DFT results

formula; symmetry; theory; result
Sc₂Mo₄Zn₃C₃; C2/c; r²SCAN; "electrons per atom (filled shells, Sc 3d) 1.9; band centre from the Fermi level (filled shells, Sc 3d) -2.46 eV; electrons per atom (filled shells, Mo 4d) 5.3; band centre from the Fermi level (filled shells, Mo 4d) -3.24 eV; electrons per atom (filled shells, Zn 3d) 9.9; band centre from the Fermi level (filled shells, Zn 3d) -7.27 eV"
SrRh; Cmcm; r²SCAN; "electrons per atom (filled shells, Rh 4d) 8.6; band centre from the Fermi level (filled shells, Rh 4d) -2.15 eV"
LaCoGeSi₂; I4mm; r²SCAN; "electrons per atom (filled shells, La 5d) 2.4; band centre from the Fermi level (filled shells, La 5d) -3.45 eV; electrons per atom (filled shells, La 4f) 0.2; band centre from the Fermi level (filled shells, La 4f) -1.90 eV; electrons per atom (filled shells, Co 3d) 8.0; band centre from the Fermi level (filled shells, Co 3d) -2.02 eV"
Rh3ZnIn2; P4/mmm; r²SCAN; "electrons per atom (filled shells, In 5p) 2.1; band centre from the Fermi level (filled shells, In 5p) -4.11 eV"
CaCuIn₅; P4/mmm; r²SCAN; "electrons per atom (filled shells, Cu 3d) 9.7; band centre from the Fermi level (filled shells, Cu 3d) -3.53 eV; electrons per atom (filled shells, In 5s) 1.3; band centre from the Fermi level (filled shells, In 5s) -5.36 eV; electrons per atom (filled shells, In 5p) 2.1; band centre from the Fermi level (filled shells, In 5p) -3.14 eV"
K₂PtP₂; Cmcm; r²SCAN+rVV10; "electrons per atom (filled shells, K 3p) 6.0; band centre from the valence band top (filled shells, K 3p) -15.37 eV; electrons per atom (filled shells, Pt 5d) 9.0; band centre from the valence band top (filled shells, Pt 5d) -3.43 eV; electrons per atom (filled shells, P 3p) 3.9; band centre from the valence band top (filled shells, P 3p) -3.65 eV"
SrPdZn₃; Cmcm; r²SCAN; "electrons per atom (filled shells, Pd 4d) 9.7; band centre from the Fermi level (filled shells, Pd 4d) -3.08 eV; electrons per atom (filled shells, Zn 3d) 10; band centre from the Fermi level (filled shells, Zn 3d) -7.43 eV"
U₃O₆S₂; Amm2; r²SCAN+U; "electrons per atom (filled shells, S 3p) 4.3; band centre from the valence band top (filled shells, S 3p) -1.78 eV"
EuLu₂Po₄; P2/m; r²SCAN+rVV10; "electrons per atom (filled shells, Lu 4f) 14; band centre from the Fermi level (filled shells, Lu 4f) -6.10 eV; electrons per atom (filled shells, Po 6p) 4.5; band centre from the Fermi level (filled shells, Po 6p) -2.86 eV"
Sc₃AsOS; P2₁/m; r²SCAN; "electrons per atom (filled shells, O 2p) 4.9; band centre from the Fermi level (filled shells, O 2p) -6.20 eV; electrons per atom (filled shells, S 3p) 4.8; band centre from the Fermi level (filled shells, S 3p) -5.38 eV"
Mg4Pd5Sn; P4/mmm; r²SCAN; "electrons per atom (filled shells, Pd 4d) 9.6; band centre from the Fermi level (filled shells, Pd 4d) -3.23 eV; electrons per atom (filled shells, Sn 5s) 1.4; band centre from the Fermi level (filled shells, Sn 5s) -7.91 eV; electrons per atom (filled shells, Sn 5p) 2.8; band centre from the Fermi level (filled shells, Sn 5p) -4.06 eV"
C₄H₁₄N₃O₁₂S₂Tb; P1̄; r²SCAN+rVV10; "electrons per atom (filled shells, C 2p) 3.4; band centre from the valence band top (filled shells, C 2p) -4.72 eV; electrons per atom (filled shells, O 2p) 4.6; band centre from the valence band top (filled shells, O 2p) -3.50 eV; electrons per atom (filled shells, S 3p) 2.7; band centre from the valence band top (filled shells, S 3p) -4.21 eV"
AgV2F11; I4/mcm; r²SCAN; "electrons per atom (filled shells, Ag 4d) 9.9; band centre from the valence band top (filled shells, Ag 4d) -0.25 eV; electrons per atom (filled shells, V 3d) 2.6; band centre from the valence band top (filled shells, V 3d) -5.21 eV; electrons per atom (filled shells, F 2p) 5.4; band centre from the valence band top (filled shells, F 2p) -3.59 eV"
Sc₆IrGe₂; P6̄2m; r²SCAN; "electrons per atom (filled shells, Sc 3d) 1.8; band centre from the Fermi level (filled shells, Sc 3d) -1.87 eV; electrons per atom (filled shells, Ir 5d) 8.0; band centre from the Fermi level (filled shells, Ir 5d) -3.22 eV; electrons per atom (filled shells, Ge 4s) 1.5; band centre from the Fermi level (filled shells, Ge 4s) -8.74 eV"
Li₂Tl₂PuS₄; C2/m; r²SCAN; "electrons per atom (filled shells, Tl 6s) 1.9; band centre from the valence band top (filled shells, Tl 6s) -4.42 eV; electrons per atom (filled shells, Tl 6p) 0.8; electrons per atom (filled shells, Pu 6d) 2.4; electrons per atom (filled shells, Pu 5f) 5.1; band centre from the valence band top (filled shells, Pu 5f) -1.48 eV"
Eu₂MgNpO₆; C2/m; r²SCAN+U; "electrons per atom (filled shells, Eu 5d) 1.0; band centre from the Fermi level (filled shells, Eu 5d) -4.12 eV; electrons per atom (filled shells, Eu 4f) 6.5; band centre from the Fermi level (filled shells, Eu 4f) -0.68 eV; electrons per atom (filled shells, Np 6d) 1.6; band centre from the Fermi level (filled shells, Np 6d) -4.78 eV"
Y₂RhIrSi₂; Pmc2₁; r²SCAN; "electrons per atom (filled shells, Y 4d) 2.1; band centre from the Fermi level (filled shells, Y 4d) -2.70 eV; electrons per atom (filled shells, Rh 4d) 8.4; band centre from the Fermi level (filled shells, Rh 4d) -2.91 eV; electrons per atom (filled shells, Ir 5d) 8.0; band centre from the Fermi level (filled shells, Ir 5d) -3.24 eV"
BaAuSbTe₃; P2₁/m; r²SCAN+rVV10; "electrons per atom (filled shells, Sb 5p) 2.6; electrons per atom (filled shells, Te 5s) 1.9; band centre from the valence band top (filled shells, Te 5s) -11.26 eV; electrons per atom (filled shells, Te 5p) 4.7; band centre from the valence band top (filled shells, Te 5p) -2.69 eV"
Zr2Ag2Zn15; R-3m; r²SCAN; "electrons per atom (filled shells, Zr 4d) 3.7; band centre from the Fermi level (filled shells, Zr 4d) -1.80 eV; electrons per atom (filled shells, Ag 4d) 9.8; band centre from the Fermi level (filled shells, Ag 4d) -5.36 eV; electrons per atom (filled shells, Zn 3d) 10; band centre from the Fermi level (filled shells, Zn 3d) -7.83 eV"
Cu₂Se; P4₃2₁2; r²SCAN; "electrons per atom (filled shells, Cu 3d) 9.8; band centre from the valence band top (filled shells, Cu 3d) -2.50 eV; electrons per atom (filled shells, Se 4p) 4.9; band centre from the valence band top (filled shells, Se 4p) -4.20 eV"
LiAc₂RuO₆; C2/m; r²SCAN; "electrons per atom (filled shells, Ac 6d) 1.0; band centre from the valence band top (filled shells, Ac 6d) -3.14 eV; electrons per atom (filled shells, Ac 5f) 0.4; band centre from the valence band top (filled shells, Ac 5f) -2.73 eV; electrons per atom (filled shells, Ru 4d) 5.5; band centre from the valence band top (filled shells, Ru 4d) -4.20 eV"
HfTiNi₂Sn₂; Pm; r²SCAN; "electrons per atom (filled shells, Hf 5d) 3.1; band centre from the valence band top (filled shells, Hf 5d) -2.22 eV; electrons per atom (filled shells, Ti 3d) 2.9; band centre from the valence band top (filled shells, Ti 3d) -1.52 eV; electrons per atom (filled shells, Ni 3d) 8.8; band centre from the valence band top (filled shells, Ni 3d) -2.17 eV"
K₃InP₂; Ibam; r²SCAN+rVV10; "electrons per atom (filled shells, K 3p) 6.0; band centre from the valence band top (filled shells, K 3p) -14.45 eV; electrons per atom (filled shells, In 5s) 1.0; band centre from the valence band top (filled shells, In 5s) -5.40 eV; electrons per atom (filled shells, In 5p) 1.9; electrons per atom (filled shells, P 3p) 4.4"
Zr₅GaBi₃; P6₃/mcm; r²SCAN; "electrons per atom (filled shells, Zr 4d) 3.3; band centre from the Fermi level (filled shells, Zr 4d) -2.12 eV; electrons per atom (filled shells, Ga 4s) 1.1; band centre from the Fermi level (filled shells, Ga 4s) -6.89 eV; electrons per atom (filled shells, Ga 4p) 2.3; band centre from the Fermi level (filled shells, Ga 4p) -2.71 eV"
2H-CrS₂; -; r²SCAN+rVV10; "electrons per atom (filled shells, Cr 3d) 5.0; band centre from the valence band top (filled shells, Cr 3d) -2.36 eV; electrons per atom (filled shells, S 3p) 4.3; band centre from the valence band top (filled shells, S 3p) -3.12 eV"
CaMoSiO5; C2/c; r²SCAN+U; "electrons per atom (filled shells, Mo 4d) 3.7; band centre from the valence band top (filled shells, Mo 4d) -4.14 eV; electrons per atom (filled shells, Si 3p) 0.9; band centre from the valence band top (filled shells, Si 3p) -5.90 eV; electrons per atom (filled shells, O 2p) 5.1; band centre from the valence band top (filled shells, O 2p) -4.34 eV"
Bi₄V₂O₁₁; P1; r²SCAN; "electrons per atom (filled shells, Bi 6s) 1.8; band centre from the valence band top (filled shells, Bi 6s) -8.08 eV; electrons per atom (filled shells, Bi 6p) 1.3; band centre from the valence band top (filled shells, Bi 6p) -3.60 eV; electrons per atom (filled shells, V 3d) 2.9; band centre from the valence band top (filled shells, V 3d) -3.68 eV"
YCuIn4; Cmcm; r²SCAN; "electrons per atom (filled shells, In 5p) 2.1; band centre from the Fermi level (filled shells, In 5p) -3.61 eV"
Ag₂TeO₄; C2/m; r²SCAN; "electrons per atom (filled shells, Ag 4d) 9.8; band centre from the Fermi level (filled shells, Ag 4d) -2.42 eV; electrons per atom (filled shells, Te 5s) 0.8; band centre from the Fermi level (filled shells, Te 5s) -10.88 eV; electrons per atom (filled shells, Te 5p) 1.3; band centre from the Fermi level (filled shells, Te 5p) -6.75 eV"
LaY₄P₅; Immm; r²SCAN; "electrons per atom (filled shells, La 5d) 2.0; electrons per atom (filled shells, La 4f) 0.2; band centre from the Fermi level (filled shells, La 4f) -1.46 eV; electrons per atom (filled shells, Y 4d) 1.9; electrons per atom (filled shells, P 3p) 4.0; band centre from the Fermi level (filled shells, P 3p) -2.03 eV"
Sc₂HfZrN₄; P2/m; r²SCAN; "electrons per atom (filled shells, Sc 3d) 1.5; band centre from the Fermi level (filled shells, Sc 3d) -4.06 eV; electrons per atom (filled shells, Hf 5d) 2.2; band centre from the Fermi level (filled shells, Hf 5d) -4.76 eV; electrons per atom (filled shells, Zr 4d) 2.3; band centre from the Fermi level (filled shells, Zr 4d) -4.48 eV"
ThPtAs; P3m1; r²SCAN; "electrons per atom (filled shells, As 4s) 1.5; band centre from the Fermi level (filled shells, As 4s) -12.09 eV; electrons per atom (filled shells, As 4p) 3.6; band centre from the Fermi level (filled shells, As 4p) -4.24 eV"